First-principles data

Q: What does r²SCAN+rVV10 give for a loss peak (mostly the antisymmetric deformation of CH3 bonded to N) in the infrared difference spectrum (after less before, reacting groups only, field normal to the surface, 20 cm-1 line width) of the step O-H* + O-SiMe2(NMe2)* → (O)2SiMe2* + HNMe2 (earlier: SiMe2(NMe2)2 binds at O-H and loses NMe2 as HNMe2) on OH-terminated amorphous SiO2 (4.1 OH nm⁻²) (1.5 nm² cell) (remark: not checked against measurements; one small patch, and a learned potential made the glass; the product may have lower forms)?
A: The decrease in IR intensity per cell (single-line equivalent, matched by peak height) is 6.2 km/mol.

Q: What does r²SCAN+rVV10 give for a loss peak (mostly the scissor of NH2 bonded to Si) in the infrared difference spectrum (after less before, reacting groups only, field normal to the surface, 20 cm-1 line width) of the step N-H* + HfCl4 → N-HfCl3* + HCl on fully passivated Si(100)-2×1 with one NH2 on each dimer atom along one side of the row and one H on each along the other (1.2 nm² cell) (remark: not checked against measurements; this method's intensities are noisy on Si and Ge, and weak ones by twofold or more; the product may have lower forms)?
A: The decrease in IR intensity per cell (single-line equivalent, matched by peak height) is 19 km/mol.